Calculated properties

Compound, Method, Result
"Sb_Si at the a-Ti0.50Si0.50/Si contact (plane 2, site 1, 4 Si neighbours, sample 15)", HSE06 with spin–orbit coupling, segregation energy from the bulk -0.421 eV; shift of the electron barrier -0.343 eV
"B_Si at the a-Ti0.33Si0.67/Si contact (plane 3, site 1, 4 Si neighbours, sample 4)", HSE06 with spin–orbit coupling, segregation energy from the bulk -0.624 eV; shift of the electron barrier 0.791 eV
"Se-doped a-Ti0.50(Si,Ge)0.50/Si0.5Ge0.5 contact (sample 5, dopant on Ge site 5 of the film, next to 4 Ti, 1 Ge and 1 Si)", "PET-MAD (a learned potential, unrelaxed)", segregation energy from the bulk -3.22 eV
indium incorporated in the film on the silicon site surrounded by 3 titanium and 3 silicon atoms (site 1) in sample 13 of silicon contacted with amorphous Ti0.50Si0.50, "r²SCAN (VASP, relaxed, spin orbit: False)", segregation energy from the bulk -1.15 eV; shift of the electron barrier 0.0695 eV; volume added by the dopant 5.91 Å³
"S_Si at the a-Ti0.50(Si,Ge)0.50/Si0.5Ge0.5 contact (sample 2, plane 1, site 1, neighbors: 3 Ti, 2 Ge, 1 Si)", "r²SCAN (VASP, relaxed)", segregation energy from the bulk -2.60 eV; shift of the electron barrier 0.189 eV; volume added by the dopant 1.50 Å³
"substitutional arsenic impurity at the amorphous-Ti0.50Si0.50-on-Si contact (sample 17, atomic plane 2, Si site 4, first shell of 3 Ti and 3 Si)", "r²SCAN (VASP, relaxed, force limit: 0.01)", segregation energy from the bulk -0.683 eV; shift of the electron barrier -0.190 eV; volume added by the dopant 3.38 Å³
"Ga for Ge in plane 1 (site 4, with 2 Ti, 1 Ge and 2 Si as neighbours) at a contact of amorphous Ti0.33(Si,Ge)0.67 on Si0.5Ge0.5, sample 4", "r²SCAN (VASP, relaxed, k points: 4)", segregation energy from the bulk -0.318 eV; shift of the electron barrier 0.103 eV; volume added by the dopant 0.207 Å³
"substitutional phosphorus impurity at the amorphous-Ti0.50Si0.50-on-Si contact (sample 14, atomic plane 2, Si site 2, first shell of 2 Ti and 3 Si)", HSE06 with spin–orbit coupling, segregation energy from the bulk -0.665 eV; shift of the electron barrier -0.101 eV
"substitutional sulfur impurity at the amorphous-Ti0.50Ge0.50-on-Ge contact (sample 2, atomic plane 2, Ge site 4, first shell of 1 Ti and 4 Ge)", "r²SCAN (VASP, relaxed)", segregation energy from the bulk -1.56 eV; shift of the electron barrier -0.298 eV; volume added by the dopant -1.70 Å³
"As for Ge in plane 3 (site 3, with 3 Ge and 1 Si as neighbours) at a contact of amorphous Ti0.33(Si,Ge)0.67 on Si0.5Ge0.5, sample 3", HSE06 with spin–orbit coupling, segregation energy from the bulk -0.469 eV; shift of the electron barrier -0.847 eV
aluminum incorporated in the film on the silicon site surrounded by 2 titanium and 4 silicon atoms (site 1) in sample 6 of silicon contacted with amorphous Ti0.50Si0.50, "r²SCAN (VASP, relaxed)", segregation energy from the bulk -1.20 eV; shift of the electron barrier 0.108 eV; volume added by the dopant 3.25 Å³
"Ga_Si at the a-Zr0.50Si0.50/Si contact (plane 4, site 1, 4 Si neighbours, sample 1)", HSE06 with spin–orbit coupling, segregation energy from the bulk -0.302 eV; shift of the electron barrier 0.776 eV